Calculated properties

[r²SCAN] tetragonal AgMn₂InS₄ (I-42m), at T = 300 K: cubic anharmonicity of the forces at classical thermal amplitudes as a percentage of the harmonic term = 24, percentage contribution of four-phonon processes to the scattering of heat-carrying phonons = 31, off-diagonal contribution to lattice thermal conductivity in percent = 5
[r²SCAN] triclinic NbO₂ (P-1), at T = 300 K: cubic anharmonicity of the forces at classical thermal amplitudes as a percentage of the harmonic term = 15, percentage contribution of four-phonon processes to the scattering of heat-carrying phonons = 5, off-diagonal contribution to lattice thermal conductivity in percent = 3
[r²SCAN] orthorhombic Ca₅Ga₆O₁₄ (Cmc2₁), at T = 300 K: cubic anharmonicity of the forces at classical thermal amplitudes as a percentage of the harmonic term = 17, percentage contribution of four-phonon processes to the scattering of heat-carrying phonons = 13, off-diagonal contribution to lattice thermal conductivity in percent = 33
[r²SCAN] tetragonal Ba₃Sc₂H₂O₅ (I4/mmm), at T = 300 K: cubic anharmonicity of the forces at classical thermal amplitudes as a percentage of the harmonic term = 14, percentage contribution of four-phonon processes to the scattering of heat-carrying phonons = 10, off-diagonal contribution to lattice thermal conductivity in percent = 5